Rh2MgBa2 (Immm); r²SCAN; unscreened Drude plasma frequency ħω_p: 3.58 eV; smallest principal Drude plasma energy ħω_p: 3.27 eV; lowest plasmon energy: 6.75 eV; opaque-surface solar absorptance α_sol: 49 %; luminous transmittance of a 10 nm thick film: 31 %; energy width ΔE of the hyperbolic window: 0.00 eV